Computed values

With one-shot HSE06 on r²SCAN+rVV10 orbitals and geometries, we obtain for an isolated slab with 5 metal-atom layers built from bulk P21/c ZrO$_2$ in the (111) orientation (pristine surface, (1×2) cell) (remark: not checked against measurements; the k-mesh can miss a band edge) an ionisation potential averaged over the two faces of 7.86 eV, an average electron affinity (EA) of the top and bottom surfaces of 2.43 eV and a calculated electronic band gap (counting any surface states) of 5.4 eV.

With r²SCAN+rVV10, we obtain for the reaction C2H5O* + H2O → EtOH + OH* at a full inhibitor layer of ethanol (bound by EtOH + OH* → C2H5O* + H2O; 5.4 per nm²) on amorphous Al$_2$O$_3$ surface bearing 7.2 OH groups per nm² (lateral cell area: 1.11 nm²) (remark: this method missed its lab check on layers' densities and losses; one patch of a glass that a learned potential made; the reference surface relaxed to a lower form; the slab has a lower form) a reaction barrier from the adsorbed state of 0.81 eV, an apparent activation energy relative to the separated reactants of -0.05 eV, a reaction energy from the separated reactants to the adsorbed products of -0.20 eV, a reaction energy including product desorption, relative to the separated reactants of 0.17 eV and an energy required to desorb the gaseous product of 0.37 eV.

With r2SCAN, we obtain for an O atom (neighbours Ga at 1.83 Å (which has 4 O), Ga at 2.02 Å (5 O), In at 2.29 Å (5 O), In at 2.49 Å (5 O); 2.78 Å from the defect) at an O vacancy holding two H (charge 0; as two H on metals; the missing O was bonded to 3 In; nearest metals In at 2.1 Å, In at 2.1 Å, In at 2.1 Å, Ga at 3.2 Å and Zn at 3.7 Å) in amorphous oxide with a metal composition of In:Ga:Zn = 1:2:1 (remark: such values missed their lab check; a learned potential made the glass) a ¹⁷O quadrupole coupling constant (C_Q) of -2.96 MHz and a quadrupolar asymmetry parameter η$_Q$ of 0.12.

With r2SCAN, we obtain for a $\mathrm{F_{i}}$ center in Ru (P6$_3$/mmc, hexagonal) (lowest-energy site, F coordinated by 4 Ru) a F vibrational energy ħω (lowest of three modes, frozen host lattice) of 60 meV, a F vibrational energy ħω (middle of three modes, frozen host lattice) of 60 meV and a highest F vibrational frequency ħω in the rigid-lattice approximation of 77 meV.